Calculated properties

Compound & Symmetry & Theory & Result \\
\hline
NiPd$_{2}$Si$_{3}$ & Pnma & r²SCAN & ρ$_{calc}$ 7.12 g/cc; energy relative to the most stable decomposition products 36 meV atom⁻¹; total DOS at the Fermi energy 0.26 per eV per atom \\
Al$_{5}$Si$_{18}$C$_{20}$PN$_{4}$ & Pm & HSEsol & energy relative to the most stable decomposition products 46 meV atom⁻¹ \\